Calculated properties

ordered Mg0.5Cd0.5SiAs2 (Fmm2) / HSE06 hybrid DFT / theoretical band gap 0.68 eV
Sc2GeO4 (Fd-3m), P = 8 GPa / GGA-PBEsol / theoretical band gap 1.64 eV
Cs2LiVI6 (P-3m1) / PBEsol+DMFT / theoretical band gap 0.45 eV
coesite (SiO2), +0.8% (010) biaxial strain / GW (G0W0 from r2SCAN) / theoretical band gap 8.90 eV; vs observed: unstrained SiO2 (phase not stated): band gap 9.0 eV (300 K)